According to PET-OMat-S (machine-learned potential), W2C in No. 60 (uniaxial [001] strain of +1.6%, laterally clamped) has a ΔE vs. the undeformed cell of 4.790 meV atom⁻¹ and a uniaxial stress (tension positive) of 7.397 GPa.

According to DFT (PBEsol), PtCuAsS2 in No. 36 (uniaxial [010] strain of +2.4%, laterally clamped) has a ΔE vs. the undeformed cell of 5.570 meV atom⁻¹ and a uniaxial stress (tension positive) of 4.208 GPa.

According to DFT (PBEsol), MgCdB4H16 in No. 35 has a cell volume per atom of 8.7 Å^3/atom.

According to LAK, MoGePt in No. 107 has an average electron speed at the Fermi level of 4.869 10⁵ m/s.